Simulation summary

| crystal | symmetry | functional | mean electron effective mass [electron masses] |
|---|---|---|---|
| cubic NbGaBa2O6 | No. 225 | DFT (r2SCAN) | 1.80 |
| tetragonal AlAgGeTe4 | No. 82 | r²SCAN+rVV10 | 0.41 |
| rhombohedral VNaK3Cl6 | No. 167 | r²SCAN+U+rVV10 | 16.00 |
| monoclinic UNaK2Cl6 | No. 14 | r²SCAN+U | 48.00 |
| Sr2CaMoO6 | Pmmn | DFT (r2SCAN) | 1.30 |
| rhombohedral BiLiNa2Cl6 | No. 146 | r²SCAN+rVV10 | 2.60 |
| tetragonal TcKF8 | No. 129 | DFT (r2SCAN) | 9.40 |
| tetragonal Cr5MgS8 | No. 119 | DFT (r2SCAN) | 1.70 |
| rhombohedral Sr6N2Te3 | No. 167 | r²SCAN+rVV10 | 0.54 |
| rhombohedral AgBS2 | No. 161 | DFT (r2SCAN) | 1.80 |
| monoclinic AgSb2 | No. 14 | r²SCAN+rVV10 | 0.19 |
| monoclinic Fr2SiS4 | No. 12 | r²SCAN+rVV10 | 2.20 |
| cubic SrK6Br8 | No. 225 | r²SCAN+rVV10 | 0.40 |
| orthorhombic GaLaBa2Se5 | No. 36 | r²SCAN+rVV10 | 0.29 |
| monoclinic C12H8CuI2N2O4 | No. 14 | r²SCAN+rVV10 | 49.00 |
| rhombohedral TaAgCl6 | No. 148 | r²SCAN+rVV10 | 1.90 |
| monoclinic MnMgF4 | No. 15 | r²SCAN+U | 0.56 |
| monoclinic VSBr | No. 11 | r²SCAN+rVV10 | 4.10 |
| monoclinic C5H7N3O2S | No. 14 | r²SCAN+rVV10 | 7.50 |
| orthorhombic strontium metavanadate (SrV2O6) | No. 62 | DFT (r2SCAN) | 10.00 |
| RbAsPo2 | R-3m | r²SCAN+rVV10 | 0.06 |
| PbLaO2Cl | P21/m | DFT (r2SCAN) | 1.00 |
| cubic thorium disulfide (ThS2) | No. 225 | DFT (r2SCAN) | 1.40 |
| tetragonal HgAgF4 | No. 140 | DFT (r2SCAN) | 14.00 |
| rhombohedral TaYBa2S6 | No. 166 | r²SCAN+rVV10 | 0.40 |
| CaCuGe2O6 | C2/c | DFT (r2SCAN) | 6.20 |
| monoclinic U2Cm3O10 | No. 8 | r²SCAN+U | 7.10 |
| TiVO3 | P1 | r²SCAN+U | 4.80 |
| monoclinic InBeLiBr4 | No. 11 | r²SCAN+rVV10 | 1.00 |
| NaInTeS | Cc | r²SCAN+rVV10 | 0.26 |
| monoclinic Bi2PmK3Se6 | No. 12 | r²SCAN+rVV10 | 0.58 |
| K2CrMoN4 | P1 | DFT (r2SCAN) | 0.92 |